Calculations on the gas-phase reaction [Sc(NEtMe)3]2 → 2 Sc(NEtMe)3 with a collision-limit estimate on r2SCAN-D4//PBE0-D3(BJ) (remark: not checked against measurements) yield a common logarithm of an upper bound on the high-pressure-limit rate constant in s⁻¹ at 200 °C of -5.0, a common logarithm of an upper bound on the high-pressure-limit rate constant in s⁻¹ at 300 °C of -0.5 and a common logarithm of an upper bound on the high-pressure-limit rate constant in s⁻¹ at 400 °C of 2.7.

Calculations on Mo(CO)6 adsorbed on a full inhibitor layer of trimethoxy(propyl)silane (bound by Si(nPr)(OMe)3 → SiC5H13O2* + CH2O* + ½ H2; 2.0 per nm²) on W (110), bare (in-plane cell area 1.48 nm²) with rev-vdW-DF2//r2SCAN+rVV10 (remark: not checked against measurements) yield a molecular E$_{ads}$, negative for exothermic adsorption of -0.56 eV.

With rev-vdW-DF2, we obtain for HfI$_{3}$ (P6$_{3}$/mcm) (remark: not checked against measurements; has imaginary modes) a ΔH$_{f}$(298 K) from Hf(s) and I2(g, 1 bar), harmonic approximation of -1.148 eV/atom.

With scalar-relativistic ωB97M-V, we obtain for the isolated neutral Cd–W diatomic system (lowest state found, impact parameter b = 0, vs. E$_{cm}$) (remark: not checked against measurements) an internuclear separation at closest approach for E = 300 eV of 0.972 angstrom, an internuclear separation at closest approach for E = 1000 eV of 0.734 angstrom and an internuclear separation at closest approach for E = 3000 eV of 0.540 angstrom.